rhombohedral Hg2Zr3C2 in R-3m was studied in DFT-r2SCAN, where its modulus of rigidity equals 55 GPa and its modulus of elasticity in tension equals 144 GPa.
orthorhombic Co5LaSi3 in Cmcm was studied in DFT-r2SCAN, where its modulus of rigidity equals 64 GPa and its modulus of elasticity in tension equals 167 GPa.